Calculated properties

Q: What does r²SCAN+rVV10 give for hexagonal PtSe2 (P63mc)?
A: The net spin moment is 0.00 Bohr magnetons per atom.

Task: estimate the r²SCAN+rVV10 result for B2 LiCl.
Answer: net spin moment 0.00 Bohr magnetons per atom

Q: What does PBEsol give for Pd5HgSe (P4/mmm)?
A: The net spin moment is 0.00 Bohr magnetons per atom.

Task: estimate the r²SCAN+rVV10 result for tetragonal CoRbP (P4/nmm) (remark: the magnetic order is undecided).
Answer: net spin moment 0.11 Bohr magnetons per atom

Task: estimate the PBEsol result for CsAu3 (R-3m).
Answer: net spin moment 0.00 Bohr magnetons per atom

Task: estimate the r2SCAN result for trigonal Ag2CaS2 (P-3m1).
Answer: net spin moment 0.00 Bohr magnetons per atom

Q: What does r²SCAN+rVV10 give for orthorhombic Ir2Y7Se2 (Imm2)?
A: The net spin moment is 0.00 Bohr magnetons per atom.

Q: What does HSE06 give for orthorhombic Ga2Se3?
A: The net spin moment is 0.00 Bohr magnetons per atom.

Q: What does r2SCAN give for tetragonal WNbTa (I4mm)?
A: The net spin moment is 0.00 Bohr magnetons per atom.

Task: estimate the r2SCAN result for monoclinic Fe7N (C2/m).
Answer: net spin moment 2.31 Bohr magnetons per atom

Task: estimate the r2SCAN result for gamma-NiZrH3.
Answer: net spin moment 0.00 Bohr magnetons per atom

Q: What does r2SCAN give for orthorhombic AlGaSr2Si2 (Pmm2)?
A: The net spin moment is 0.00 Bohr magnetons per atom.

Q: What does r²SCAN+D4 give for rhombohedral TeCl (R-3m)?
A: The net spin moment is 0.00 Bohr magnetons per atom.

Task: estimate the r2SCAN result for rhombohedral WHfC2 (R-3m).
Answer: net spin moment 0.00 Bohr magnetons per atom

Q: What does r²SCAN+D4 give for SbBr3 (Pnma)?
A: The net spin moment is 0.00 Bohr magnetons per atom.

Q: What does r²SCAN+rVV10 give for tetragonal CdIr2Sc2Sb2 (P-4m2)?
A: The net spin moment is 0.00 Bohr magnetons per atom.